{"compound": "TaWS4", "space_group": "P-6m2", "method": "SCAN", "mean density of states in a window of roughly ±0.4 eV centred on EF [states/eV per atom]": 0.320}